Simulation summary

At the DFT (PBEsol) level, NbSiC2 (P63mc) (at 5 GPa) shows a lattice constant a of 3.178 Å, a lattice constant c of 10.87 Å, a density of 5.064 g/cm³, a mean distance to the nearest neighbour of 1.937 Å, a shortest distance from Nb to its first shell of neighbours of 2.026 Å and a longest distance from Nb to its first shell of neighbours of 2.166 Å.
According to DFT (PBEsol), PbSi2CGe2 (P3m1, No. 156) has a density of states within about 0.2 eV of the Fermi level of 0.288 states/eV per atom.
At the DFT (LDA) level, Pd3NiGeSi3 (Pm, No. 6) (remark: doubtful: it includes the strain energy of another functional's geometry) shows a formation energy of -0.6 eV per atom.
According to DFT (LDA), Mg2PbGeO4 (Cm, No. 8) (remark: doubtful: the cell isn't fully relaxed) has a mean electron effective mass of 0.42 electron masses.
According to PBE+U, BaMn3O4 (R-3c) has a net magnetic moment of 0.0 μB per atom.
At the PET-OMAD-S (machine-learned potential) level, HfZr2TaN4 (P3m1) (-1.5% biaxial strain in the (0001) plane) shows an energy relative to the unstrained cell of 8.437 meV/atom and a mean in-plane stress, positive in tension of -7.974 GPa.
According to r2SCAN+rVV10, Mg3GaAlO6 (R3m, No. 160) (+0.5% uniaxial strain along [0001]) has a calculated smallest direct gap of 3.804 eV.
According to DFT (PBE), LaPd5 (P6/mmm, No. 191) (on the lattice of LaCo5) has a mean distance to the nearest neighbour of 2.530 Å and a mean distance from the Pd site to its first shell of neighbours of 2.476 Å.
At the DFT (PBE) level, RuNiCo3 (I4mm, No. 107) (on the lattice of RuNiAl3) shows a resistivity times mean free path, ρλ (mean over directions) of 10.66 10⁻¹⁶ Ω m², a resistivity times mean free path, ρλ (in the basal plane) of 10.54 10⁻¹⁶ Ω m² and a resistivity times mean free path, ρλ (along c) of 10.92 10⁻¹⁶ Ω m².
At the PBE+D3(BJ) level, ordered InP0.25As0.75 (R3m, No. 160) (+3% biaxial strain in the (0001) plane) shows a volume of 30 Å³ per atom.
At the PBE0@PBE level, ordered Hf0.25Zr0.75O2 (Pmmm, No. 47) shows a calculated band gap of 6.2 eV.
At the PBE+D4 level, ferroelectric NaNO2 (-1.2% biaxial strain in the (100) plane) shows an energy relative to the unstrained cell of 0.813 meV/atom and a mean in-plane stress, positive in tension of -0.801 GPa.